Simulation summary

| Crystal | System | Theory | Remark | Result |
|---|---|---|---|---|
| initially bare m-HfO₂(1̄11) after adsorption of 1.5 HCl/nm² | 1.31 nm² cell | r2SCAN+rVV10 | - | initial mean Bader charge of surface O later bonded to 1 added H -1.25 e; mean net atomic charge (Bader) after modification, surface O with 1 added H neighbours -1.29 e; pre-modification average O–Hf back-bond distance (bonds that remain unbroken) at surface O sites that bind 1 added H 1.968 angstrom; post-modification average O–Hf back-bond distance (unbroken bonds) at surface O sites with 1 added H 2.165 angstrom |
| initially clean Si(100)-p(2×2) with buckled dimers after adsorption of 8.5 Cl atoms per nm² | 1.18 nm² cell | r2SCAN+rVV10 | a rebuilt layer, which a real surface needn't reach | average Bader atomic charge before the modification, for lifted surface Si bonded to 3 of the added Cl -0.36 e; final mean Bader charge on lifted surface Si with 3 bonds to added Cl 2.14 e |
| initially bare amorphous InGaZnO₄ slab with 6.0 O/nm² removed and 2 Cl added in place of each | 1.16 nm² cell | r2SCAN+rVV10 | a rebuilt layer, which a real surface needn't reach; one patch of a glass that a learned potential made | initial mean Bader charge of surface Zn later bonded to 2 added Cl 1.29 e; mean net atomic charge (Bader) after modification, surface Zn with 2 added Cl neighbours 1.26 e; pre-modification average Zn–O back-bond distance (bonds that remain unbroken) at surface Zn sites that bind 2 added Cl 1.983 angstrom; post-modification average Zn–O back-bond distance (unbroken bonds) at surface Zn sites with 2 added Cl 1.926 angstrom |
| AlN(10-10), with one OH on each top Al and one H on each top N, after adsorbing 8.6 HF per nm² | 0.93 nm² cell | r2SCAN+rVV10 | a rebuilt layer, which a real surface needn't reach; the starting surface has a lower form | initial mean Bader charge of surface N later bonded to 1 added H -2.50 e; mean net atomic charge (Bader) after modification, surface N with 1 added H neighbours -2.04 e; pre-modification average N–Al back-bond distance (bonds that remain unbroken) at surface N sites that bind 1 added H 1.883 angstrom; post-modification average N–Al back-bond distance (unbroken bonds) at surface N sites with 1 added H 1.930 angstrom |
| rearranged amorphous SiO₂ with free OH groups after adsorption of 4.1 HF/nm² | 1.45 nm² cell | r2SCAN+rVV10 | a rebuilt layer, which a real surface needn't reach; one patch of a glass that a learned potential made | average Bader atomic charge before the modification, for lifted surface Si bonded to 1 of the added F 3.35 e; final mean Bader charge on lifted surface Si with 1 bonds to added F 3.36 e; initial mean length of the Si–O back bonds that survive modification, for surface Si that ends up lifted and bonded to 1 added F 1.639 angstrom; average length of the remaining back bonds to O on the modified surface, for lifted surface Si binding 1 added F 1.612 angstrom |
| initially clean Cu(110) after adsorption of 5.6 N atoms per nm² | 0.72 nm² cell | r2SCAN+rVV10 | a rebuilt layer, which a real surface needn't reach | initial mean Bader charge of surface Cu later bonded to 1 added N -0.01 e; mean net atomic charge (Bader) after modification, surface Cu with 1 added N neighbours 0.25 e; mean d(Cu–Cu) of intact back bonds, pre-modification, surface Cu receiving 1 added N 2.498 angstrom; average backbond length to Cu after the modification for surface Cu bound to 1 of the added N (intact backbonds only) 2.547 angstrom |
| fluorinated α-Al₂O₃ (0001) surface with 15.3 bridging F/nm², after uptake of 1.5 HF/nm² | 1.37 nm² cell | r2SCAN+rVV10 | a rebuilt layer, which a real surface needn't reach | average Bader atomic charge before the modification, for lifted surface O bonded to 2 of the added H -1.73 e; final mean Bader charge on lifted surface O with 2 bonds to added H -1.27 e; initial mean length of the O–Al back bonds that survive modification, for surface O that ends up lifted and bonded to 2 added H 1.919 angstrom; average length of the remaining back bonds to Al on the modified surface, for lifted surface O binding 2 added H 1.951 angstrom |